{"compound": "Si", "system": "platinum–hydrogen complex (Pt_{Si}–Hᵢ), net spin moment: 0 μB for charge +1, 1 μB for charge 0", "method": "DD-r²SCAN", "configuration-coordinate difference ΔQ between the q = +1 and q = 0 equilibrium geometries [amu^½ Å]": 3.27, "largest single-atom relaxation between charge states +1 and 0 [Å]": 0.54}
{"compound": "amorphous In-Ga-Zn oxide (In:Ga:Zn = 4:1:1)", "system": "O atom (bonded to 2 In and 2 Zn; 3.72 Å from the defect) at interstitial H (charge +1; as a hydroxyl; nearest metals In at 2.6 Å, Zn at 2.6 Å, In at 2.7 Å, In at 2.8 Å and Ga at 3.2 Å)", "method": "r²SCAN", "remark": "not checked against measurements; a learned potential made the glass; without the cell's charged background, about 0.2 eV higher per unit of positive charge; with the core hole its sign may differ", "O 1s XPS binding energy shift (initial-state approximation) referenced to the mean of all O sites in the defect-free film [eV]": -0.12, "change in the atom's initial-state O 1s binding energy on introducing the defect [eV]": 0.32}
{"compound": "Σ7 (321)[-111] symmetric tilt grain boundary in bcc W", "method": "PBEsol + Landauer transport", "remark": "the same calculation in r2SCAN missed its lab check", "area-specific resistance [fΩ m²]": 1.09, "mean electron reflectance [%]": 49.9, "G/A (Landauer) [×10¹⁵ S/m²]": 0.4579}
{"compound": "wurtzite AlN", "space_group": "P63mc", "system": "Be on Al's site, charge -1", "method": "PBEsol", "on-site spring constant k_min of beryllium in the most compliant direction [eV/Å²]": 9.5, "on-site IFC of Be (intermediate axis) [eV/Å²]": 9.5, "on-site force constant of Be along the stiffest direction [eV/Å²]": 9.7}
{"compound": "polar orthorhombic (Pca21) ZrO2 with uncompensated vacancies on 4.69% of the O sites", "system": "stress-free, Zr32O61 cell, uniform polarization reversal with oxygen crossing the cation planes, through Pbcm", "method": "r²SCAN+rVV10", "remark": "this method missed its lab check; real films switch at far lower fields", "theoretical intrinsic coercivity from the steepest slope of the polarization-reversal path, forward [MV/cm]": 11.3, "intrinsic coercive field from the maximum slope of the switching path, backward [MV/cm]": 11.2}
{"compound": "gas-phase silyl group transfer between Co(CH₂CHCH₂)(CO)₃ and SiH₄ producing Co(SiH₃)(CO)₃ and CH₃CHCH₂", "method": "ωB97X-D3(BJ)", "activation entropy at 298 K and 1 bar relative to the separated reactants on the singlet surface [J/(mol K)]": -138.3, "ZPE correction to the singlet barrier height measured from the isolated reactants [kJ/mol]": 4.1}
{"compound": "amorphous In-Ga-Zn oxide (In:Ga:Zn = 1:1:4)", "system": "Zn atom (bonded to 4 O; 3.59 Å from the defect) at interstitial H (charge +1; as a hydroxyl; nearest metals Zn at 2.5 Å, Zn at 2.5 Å, Zn at 2.6 Å, Zn at 2.7 Å and Ga at 3.2 Å)", "method": "r²SCAN", "remark": "not checked against measurements; a learned potential made the glass; without the cell's charged background, about 0.2 eV higher per unit of positive charge; with the core hole its sign may differ", "Zn 1s XPS binding energy shift (initial-state approximation) referenced to the mean of all Zn sites in the defect-free film [eV]": -0.13, "change in the atom's initial-state Zn 1s binding energy on introducing the defect [eV]": 0.06}
{"compound": "amorphous InGaZnO4 (cooled at 270 K/ps)", "system": "Zn atom (bonded to 4 O; 3.88 Å from the defect) at an O vacancy holding two H (charge +2; as one H on metal and a hydroxyl; the missing O was bonded to 2 In, 1 Ga and 1 Zn; nearest metals Ga at 1.7 Å, Zn at 2.2 Å, In at 2.3 Å, In at 2.3 Å and In at 3.7 Å)", "method": "LAK on r²SCAN geometries", "remark": "such values missed their lab check; a learned potential made the glass", "⁶⁷Zn quadrupole coupling constant (C_Q) [MHz]": 26.9}